First-principles data

r2SCAN with HSE06 band edges run on YAl3N4 (Cm), tungsten-on-aluminum substitution, ordered alloy, 2a site coordinated by 4 N at an average distance of 1.96 Å, under the growth conditions most favorable for this defect, Δμ_W = 0 eV and Δμ_Al = -2.17 eV relative to the elemental phases (remark: the host itself is unstable; the chemical potentials are unsure; not checked against measurements) finished: formation energy with Fermi level at valence band top (charge +2) = -3.05 eV, formation energy with Fermi level at valence band top (charge +1) = -0.42 eV, formation energy with Fermi level at valence band top (charge -1) = 5.55 eV, formation energy with Fermi level at valence band top (charge -2) = 9.37 eV, formation energy with Fermi level in mid gap = 0.66 eV
r2SCAN with HSE06 band edges run on InAl7N8 (Cm), arsenic-on-aluminum substitution, ordered alloy structure, 2a position with 4 bonds to N averaging 1.91 Å in the host, μ − μ(element) = -0.78 eV for As and -3.06 eV for Al (remark: an unsure finite-size correction; not checked against measurements) finished: formation energy with Fermi level at valence band top (charge -3) = 17.51 eV
r2SCAN with HSE06 band edges run on ferroelectric LiTaO3, interstitial magnesium, optimal growth conditions for doping, Mg at -1.58 eV on a chemical-potential scale where the pure element is 0 (remark: a lower state may be missing; the guest may have taken a host atom's site; not checked against measurements) finished: formation energy with Fermi level at valence band top (charge +2) = -7.70 eV, formation energy with Fermi level in mid gap = -2.27 eV
r2SCAN+rVV10 with HSE06 band edges run on 2H-WSe2 (P6_3/mmc), interstitial silver, optimal growth conditions for doping, Ag at 0 eV on a chemical-potential scale where the pure element is 0 (remark: a lower state may be missing; not checked against measurements) finished: formation energy with Fermi level at valence band top (charge +1) = 1.37 eV, formation energy with Fermi level at valence band top (charge 0) = 2.80 eV, formation energy with Fermi level in mid gap = 2.12 eV
r2SCAN with HSE06 band edges run on alpha-AlF3 (R-3c), interstitial ruthenium, optimal growth conditions for doping, Ru at 0 eV on a chemical-potential scale where the pure element is 0 (remark: a lower state may be missing; the defect may not keep this charge in a larger cell; an unsure finite-size correction; not checked against measurements) finished: formation energy with Fermi level at valence band top (charge +5) = -6.99 eV
r2SCAN with HSE06 band edges run on wurtzite BeO (P63mc), interstitial Mg, in the growth that favours it most, with chemical potentials relative to the elements of 0 eV for Mg (remark: a lower state may be missing; not checked against measurements) finished: formation energy with Fermi level at valence band top (charge +2) = -3.68 eV, formation energy with Fermi level in mid gap = 5.89 eV
r2SCAN with HSE06 band edges + a hydrogenic model with r2SCAN's band mass run on beta-MoSi2 (P6_222), interstitial lithium, optimal growth conditions for doping, Li at -0.2 eV on a chemical-potential scale where the pure element is 0 (remark: an unsure finite-size correction; a lower state may be missing; not checked against measurements) finished: formation energy with Fermi level at valence band top (charge 0) = 4.76 eV
r2SCAN+rVV10 with HSE06 band edges run on 1T-HfS2 (P-3m1), Sb on Hf's site, in the growth that favours it most, with chemical potentials relative to the elements of -0.56 eV for Sb and -5.1 eV for Hf (remark: not checked against measurements) finished: formation energy with Fermi level at valence band top (charge +1) = 0.03 eV, formation energy with Fermi level at valence band top (charge -1) = 1.44 eV
r2SCAN with HSE06 band edges run on α-Al2O3, barium-on-aluminum substitution, under the most favourable growth conditions for the dopant, Δμ_Ba = -5.92 eV and Δμ_Al = -6.62 eV relative to the elemental phases (remark: not converged with the cell's size; not checked against measurements) finished: formation energy with Fermi level at valence band top (charge -1) = 10.91 eV, formation energy with Fermi level in mid gap = 6.86 eV
HSE06 run on cubic GaSb, interstitial chlorine, each chemical potential set to the energy per atom of the pure element (remark: an unsure finite-size correction; a lower state may be missing; not converged with the cell's size; not checked against measurements) finished: formation energy with Fermi level at valence band top (charge +1) = 0.81 eV
r2SCAN+rVV10 with HSE06 band edges + a hydrogenic model with r2SCAN's band mass run on wurtzite CdSe (P6_3mc), interstitial zinc, optimal growth conditions for doping, Zn at -0.2 eV on a chemical-potential scale where the pure element is 0 (remark: a lower state may be missing; not checked against measurements) finished: formation energy with Fermi level at valence band top (charge +1) = 0.46 eV
r2SCAN with HSE06 band edges run on α-Si3N4 (P31c), arsenic-on-silicon substitution, Wyckoff position 6c, coordinated by 4 N at an average distance of 1.74 Å, most favourable growth conditions, Δμ_As = 0 eV and Δμ_Si = -1.6 eV relative to the elemental phases (remark: an unsure finite-size correction; not checked against measurements) finished: formation energy with Fermi level at valence band top (charge -3) = 18.13 eV